With r2SCAN+rVV10, we obtain for PtSeS in Pca2_1 a formation energy of -0.3 eV/atom.
Calculations on RbCuCoF6 in Cc with r²SCAN yield a largest atomic moment of 2.98 μB, a magnetisation of 0.00 T and a lead of parallel spins over the best other order of -34 meV per magnetic atom.
With HSE06, we obtain for K2OsO4 in P-62m a calculated band gap of 2.5 eV.
Calculations on MgMn2ReO6 in R3 with r2SCAN+U (remark: the magnetic order is undecided) yield a largest atomic moment of 4.06 μB and a magnetisation of 0.00 T.